Simulation summary

hexagonal La2O3 in P-3m1, Si on La's site next to Zr on La's site, charge +1, spin 1/2, about Cs symmetry | DD-PBE0 on HSE06 geometries (remark: this charge is never the stable one) | net spin on all the La atoms: 0.14 electrons | net spin on all the O atoms: 0.33 electrons | net spin on all the Si atoms: 0.01 electrons | net spin on all the Zr atoms: 0.52 electrons